- LiBC₄N₄ (P4̄3m): HSE06 computed band gap 8.0 eV
- TaNi₅Zn₂ (I4/mmm): Ziman's formula (on r2SCAN's electron-phonon coupling, with PBEsol's spin-orbit correction) rise of the phonon-limited resistivity with temperature at 300 K in r2SCAN, with any correction for spin-orbit coupling 0.366 % per K
- α-Al2O3 (R-3c): r2SCAN lattice thermal conductivity in its best direction at 300 K by the Boltzmann equation in r2SCAN 38.19 W/(m K), rise in the lattice thermal conductivity in r2SCAN at 300 K with one isotope of each element 0.15 %
- Cu₂HgIn₂S₅ (Cm): HSE06 magnetic moment 0.0 μB/atom
- DyFe2Si2 (I4/mmm): r2SCAN volume 16 Å³/atom
- B-Gd₂O₃: r2SCAN (remark: without scattering by spins) lattice thermal conductivity along a at 300 K by the Boltzmann equation in r2SCAN 3.04 W/(m K), lattice thermal conductivity along b at 300 K by the Boltzmann equation in r2SCAN 3.41 W/(m K), lattice thermal conductivity along c at 300 K by the Boltzmann equation in r2SCAN 2.67 W/(m K), mean lattice thermal conductivity with one isotope of each element at 300 K by the Boltzmann equation in r2SCAN 3.05 W/(m K), lattice thermal conductivity in its best direction at 300 K by the Boltzmann equation in r2SCAN 3.41 W/(m K) [experiment: Gd2O3 (Ia-3): thermal conductivity = 0.1 W/(cm K)]
- Fe₅Al₂B (I4/mcm), (321) surface plane: r2SCAN surface energy 1.9 J/m2
- Bi₂ScS₄Br (Pnma): r2SCAN+rVV10 density 5.46 g/cm³, energy above competing phases 44 meV/atom, cohesive energy 3.92 eV/atom
- NiMnSb₂O₆ (C2/c): r2SCAN+U bulk modulus 94 GPa
- defect chalcopyrite ZnIn₂Se₄: AMSET without the carriers' screening of phonons (r2SCAN's bands fitted to HSE06's, with spin-orbit coupling) mobility of electrons at 600 K by AMSET 114 cm²/(V s), peak power factor with electrons at 600 K by AMSET 4.2 μW/(cm K²), Seebeck coefficient with 10¹⁹ electrons per cm³ at 600 K by AMSET -170 μV/K, peak figure of merit with electrons at 600 K for an assumed lattice 0.21, mobility of electrons at 600 K by AMSET along the second-best axis 119 cm²/(V s), rate at which polar phonons scatter electrons in the pure crystal at 600 K 84.2 per ps
- NdYBr₃ (C2/m): DD-r2SCANH (remark: 4f levels left out) excess of the least direct gap over the band gap by DD-r2SCANH 0.11 eV
- CaYO(BO₃) (Pnma): HSE06 computed least direct gap 6.07 eV